At the HSE03 level, LuRhSn (P31m) shows a density of states within about 0.4 eV of the Fermi level of 0.460 states/eV per atom.
According to DFT-r2SCAN, a neutral W vacancy (site 1 of 3) in TaNbW6 (Cmmm) (32-atom cell) has a mean outward shift of the defect site's first shell of neighbours of -0.046 Å and a largest shift of a host atom of 0.066 Å.
According to HSE12s, a neutral missing Rh atom in Pt3RhSi4Zr2 (P-4m2) (40-atom cell) has a density of states within about 0.4 eV of the Fermi level of 0.227 states/eV per atom.
At the DFT (LDA) level, MoCr4 (I4/m) shows a density of states within about 0.2 eV of the Fermi level of 0.715 states/eV per atom.